Relaxed structures from a DFT study of P substituting for Si at the coincidence interface of Si-terminated NiSi2(111) with O-terminated α-quartz SiO2(0001)

They can include metastable forms and reference structures, such as a clean host or a free molecule. Learned potentials proposed many of the starting structures, and made any amorphous part.

A periodic cell (Ni37O48PSi93), relaxed in r2SCAN with the first 33 atoms held:
179
Lattice="9.52 3.2978 0 -7.616 6.5957 0 -0.1953 -0.3357 27.5296" pbc="T T T"
Si -4.753 6.442 22.61
Si -0.022 7.899 22.603
Si -1.244 3.285 22.786
Si 3.394 4.51 22.949
O 3.27 1.289 23.214
O 0.032 6.485 23.381
O -1.68 4.636 23.582
O -0.311 2.35 23.738
O 7.643 2.522 23.679
O -5.038 5.407 23.823
O 2.839 5.8 23.769
O 3.867 3.497 24.172
Si -0.934 5.776 24.534
Si 3.783 1.877 24.675
Si 0.15 2.378 25.323
Si 2.154 5.787 25.291
Si 0.15 8.963 25.319
Si -5.512 5.615 25.396
Si 5.957 5.669 25.535
Ni -1.815 7.686 25.906
Ni 2.075 1.288 26.141
Ni 4.016 4.518 26.146
Ni 0.282 4.607 26.116
Ni 2.062 7.893 26.2
Ni -1.741 1.216 26.251
Ni -3.65 4.499 26.314
Si 5.871 3.309 26.742
Si 0.188 0.184 26.756
Si 2.116 3.443 26.841
Si -1.652 3.479 26.819
Si -3.659 6.703 26.821
Si 3.953 6.721 26.774
Si 0.157 6.785 26.802
Si -1.548 8.129 0.723
Si 4.195 4.813 0.846
Si 0.423 4.881 0.848
Si -1.511 1.578 0.926
Si 2.299 1.586 0.86
Si 2.289 8.178 0.897
Si -3.372 4.898 0.964
Ni 6.103 3.725 1.637
Ni 4.213 7.032 1.637
Ni 0.397 0.486 1.699
Ni -1.468 3.772 1.72
Ni 2.302 3.768 1.73
Ni -3.417 7.086 1.713
Ni 0.37 7.083 1.673
Si 4.204 2.667 2.432
Si 6.123 5.945 2.397
Si -5.323 5.955 2.402
Si -1.503 5.981 2.434
Si 2.284 5.978 2.398
Si 0.392 9.267 2.408
Si 0.411 2.666 2.457
Si 0.389 0.471 4.009
Si -1.493 3.774 4.017
Si 2.304 3.757 4.018
Si 6.098 3.763 3.957
Si -3.41 7.058 4.002
Si 0.395 7.075 3.977
Si 4.2 7.053 3.965
Ni -5.32 5.94 4.744
Ni 2.293 5.976 4.739
Ni 6.106 5.966 4.734
Ni 0.382 9.274 4.743
Ni 0.397 2.662 4.802
Ni 4.213 2.655 4.77
Ni -1.493 5.971 4.773
Si 2.307 1.525 5.528
Si -1.541 1.577 5.543
Si -3.409 4.862 5.527
Si 4.199 4.872 5.483
Si -1.5 8.161 5.541
Si 2.291 8.163 5.516
Si 0.425 4.88 5.55
Si 0.391 2.649 7.12
Si 4.205 2.607 7.087
Si -1.452 5.98 7.102
Si 0.36 9.279 7.08
Si -5.314 5.832 7.173
Si 2.387 6.02 7.15
Si 6.011 6.022 7.154
Ni 4.194 4.76 7.733
Ni 2.297 1.509 7.809
Ni -1.559 1.574 7.839
Ni -3.309 4.921 7.803
Ni 0.447 4.867 7.848
Ni 2.205 8.204 7.784
Ni -1.496 8.155 7.865
Si 0.367 0.452 8.579
Si 2.325 3.727 8.576
Si -1.492 3.768 8.556
Si 6.064 3.757 8.615
Si -3.398 7.054 8.623
Si 0.416 7.068 8.644
Ni 4.205 7.068 8.812
Si 4.172 5.093 10.028
Si 2.333 1.529 10.139
Si -1.545 1.474 10.174
Si -3.521 4.748 10.172
Si 0.396 4.866 10.195
Si 2.473 8.089 10.158
Si -1.465 8.153 10.247
Ni 0.436 0.44 10.832
Ni -1.512 3.7 10.787
Ni 2.329 3.766 10.834
Ni 5.949 3.765 10.88
Ni -3.384 6.996 10.888
Ni 0.476 7.108 10.915
Ni 4.257 7.091 11.424
Si 0.432 2.639 11.571
Si -1.436 5.937 11.638
P 4.088 2.55 11.679
Si 7.975 2.761 11.737
Si 2.219 5.929 11.697
Si -5.311 6.012 11.7
Si 6.192 5.914 11.751
Ni 4.067 4.825 12.47
Si -1.359 3.021 13.091
Si 4.058 6.711 13.673
Si 8.057 4.028 13.791
Si 3.75 3.09 13.87
Si -0.951 5.223 13.857
O 0.543 5.061 14.537
O 2.888 7.564 14.452
O -0.171 0.113 14.584
O 2.266 2.987 14.573
O 4.666 2.002 14.678
O -1.8 6.168 14.848
O 5.278 6.582 14.77
O 6.816 4.237 14.865
Si 2.163 8.671 15.402
Si 1.337 3.979 15.469
Si -2.6 7.334 15.627
Si 6.054 5.45 15.655
O 0.8 8.071 16.03
O -3.928 6.616 16.176
O 0.274 3.051 16.281
O -2.369 3.015 16.47
O 2.305 4.806 16.477
O 4.966 4.692 16.572
O -6.383 5.813 16.6
O -1.697 7.874 16.849
Si -0.994 3.201 17.297
Si -4.976 6.156 17.302
Si -0.18 8.172 17.314
Si 3.604 4.646 17.443
O -0.875 4.678 17.929
O 7.479 3.029 18.019
O -4.484 4.828 18.101
O 3.528 3.216 18.177
O 2.432 0.783 18.326
O 0.28 7.04 18.366
O -1.002 2.102 18.471
O 3.645 5.865 18.486
Si -0.322 5.709 19.049
Si 3.001 2.04 19.154
Si 7.896 4.082 19.175
Si 4.289 7.171 19.186
O 3.085 8.011 19.829
O 0.895 5.067 19.907
O -1.603 6.114 19.934
O 1.745 2.579 20.007
O -0.459 0.186 20.093
O 4.253 1.567 20.06
O 6.599 4.427 20.095
O -4.175 3.404 20.314
Si 1.114 3.781 20.875
Si -2.466 7.088 20.877
Si 2.312 8.97 20.858
Si 5.88 5.428 21.159
O -0.365 3.481 21.442
O -3.474 6.089 21.677
O -6.119 6.47 21.746
O 1.288 8.028 21.68
O -1.422 7.953 21.777
O 4.62 4.756 21.93
O 2.133 4.003 22.098
O -2.604 2.565 22.312

A periodic cell (Ni37O48PSi93), relaxed in r2SCAN with the first 33 atoms held:
179
Lattice="9.52 3.2978 0 -7.616 6.5957 0 -0.1953 -0.3357 27.5296" pbc="T T T"
Si -4.753 6.442 22.61
Si -0.022 7.899 22.603
Si -1.244 3.285 22.786
Si 3.394 4.51 22.949
O 3.27 1.289 23.214
O 0.032 6.485 23.381
O -1.68 4.636 23.582
O -0.311 2.35 23.738
O 7.643 2.522 23.679
O -5.038 5.407 23.823
O 2.839 5.8 23.769
O 3.867 3.497 24.172
Si -0.934 5.776 24.534
Si 3.783 1.877 24.675
Si 0.15 2.378 25.323
Si 2.154 5.787 25.291
Si 0.15 8.963 25.319
Si -5.512 5.615 25.396
Si 5.957 5.669 25.535
Ni -1.815 7.686 25.906
Ni 2.075 1.288 26.141
Ni 4.016 4.518 26.146
Ni 0.282 4.607 26.116
Ni 2.062 7.893 26.2
Ni -1.741 1.216 26.251
Ni -3.65 4.499 26.314
Si 5.871 3.309 26.742
Si 0.188 0.184 26.756
Si 2.116 3.443 26.841
Si -1.652 3.479 26.819
Si -3.659 6.703 26.821
Si 3.953 6.721 26.774
Si 0.157 6.785 26.802
Si -1.547 8.138 0.723
Si 4.198 4.823 0.846
Si 0.424 4.89 0.848
Si -1.51 1.589 0.927
Si 2.299 1.597 0.86
Si 2.288 8.187 0.897
Si -3.372 4.912 0.964
Ni 6.106 3.735 1.638
Ni 4.214 7.044 1.635
Ni 0.396 0.496 1.698
Ni -1.468 3.786 1.718
Ni 2.306 3.782 1.727
Ni -3.418 7.102 1.713
Ni 0.369 7.093 1.675
Si 0.414 2.68 2.449
Si 4.206 2.682 2.438
Si -5.322 5.968 2.402
Si -1.506 5.995 2.437
Si 2.285 5.992 2.398
Si 6.124 5.958 2.396
Si 0.394 9.278 2.411
Si 0.392 0.49 4.007
Si -1.493 3.797 4.015
Si 2.31 3.782 4.015
Si 6.102 3.782 3.958
Si -3.41 7.087 4.004
Si 0.393 7.093 3.979
Si 4.204 7.075 3.964
Ni -5.317 5.964 4.744
Ni 2.296 5.999 4.738
Ni 6.107 5.986 4.732
Ni 0.387 9.29 4.75
Ni 0.404 2.686 4.788
Ni 4.216 2.686 4.78
Ni -1.503 5.995 4.778
Si -1.532 1.6 5.527
Si 2.31 1.551 5.528
Si -3.414 4.88 5.535
Si 0.422 4.905 5.536
Si 4.2 4.902 5.498
Si -1.501 8.186 5.55
Si 2.299 8.184 5.523
Si 0.403 2.685 7.102
Si 4.211 2.654 7.098
Si 7.989 2.704 7.084
Si -1.468 6.013 7.106
Si 2.388 6.046 7.148
Si 6.025 6.043 7.146
Si -5.309 5.872 7.171
Ni 2.305 1.548 7.81
Ni -1.535 1.608 7.813
Ni 4.202 4.813 7.76
Ni -3.326 4.933 7.819
Ni 0.442 4.906 7.824
Ni 2.228 8.225 7.796
Ni -1.498 8.19 7.88
Si -1.485 3.799 8.544
Si 0.379 0.484 8.572
Si 2.319 3.769 8.559
Si 6.089 3.801 8.594
Si -3.399 7.079 8.622
Si 0.416 7.105 8.635
Ni 4.2 7.096 8.938
Si -1.508 1.529 10.142
Si 2.347 1.585 10.144
Si 4.177 5.08 10.092
Si -3.521 4.775 10.204
Si 0.381 4.929 10.163
Si 2.471 8.127 10.184
Si -1.489 8.225 10.275
Ni 0.445 0.481 10.825
Ni -1.486 3.746 10.775
Ni 2.297 3.833 10.808
Ni 6.008 3.856 10.853
Ni -3.375 7.021 10.893
Ni 0.455 7.172 10.907
Si 4.139 2.621 11.581
Si 0.445 2.677 11.559
Si -1.423 5.975 11.634
Ni 4.264 7.14 11.571
Si -3.292 2.666 11.723
Si 7.98 2.805 11.704
Si 2.179 5.965 11.665
Si -5.313 6.089 11.684
Ni 3.975 4.816 12.577
Si -1.341 3.022 13.087
P 4.064 6.638 13.685
Si 8.074 4.022 13.769
Si -0.944 5.221 13.841
Si 3.7 3.003 13.863
O -0.174 0.025 14.549
O 0.546 5.06 14.537
O 2.921 7.438 14.499
O 2.244 2.957 14.618
O 4.656 1.986 14.707
O 6.822 4.243 14.845
O -1.793 6.156 14.847
O 5.266 6.619 14.762
Si 2.179 8.615 15.398
Si 1.309 3.971 15.48
Si 6.042 5.434 15.64
Si -2.587 7.311 15.638
O 0.828 8.016 16.043
O -3.907 6.589 16.193
O 0.226 3.045 16.269
O -2.416 3.014 16.476
O 4.919 4.684 16.515
O 2.261 4.789 16.511
O -6.357 5.784 16.572
O -1.678 7.858 16.85
Si -1.03 3.203 17.295
Si -4.968 6.138 17.305
Si -0.163 8.152 17.32
Si 3.586 4.628 17.437
O -0.898 4.681 17.922
O 7.495 3.021 18.001
O -4.482 4.812 18.108
O 3.536 3.195 18.167
O 2.42 0.769 18.319
O 0.284 7.031 18.387
O -1.03 2.105 18.469
O 3.661 5.844 18.48
Si 3.003 2.023 19.149
Si -0.325 5.694 19.053
Si 7.899 4.069 19.171
Si 4.296 7.149 19.191
O 3.091 7.983 19.838
O 0.898 5.041 19.89
O -1.598 6.094 19.949
O 4.258 1.545 20.045
O 1.752 2.563 20.008
O -0.439 0.173 20.066
O 6.606 4.396 20.103
O -4.158 3.382 20.306
Si 1.117 3.766 20.874
Si -2.463 7.078 20.881
Si 2.318 8.961 20.853
Si 5.889 5.408 21.16
O -0.363 3.474 21.44
O -3.474 6.083 21.679
O -6.115 6.466 21.738
O 1.284 8.03 21.673
O -1.423 7.951 21.774
O 4.621 4.749 21.928
O 2.136 4.002 22.092
O -2.599 2.556 22.309
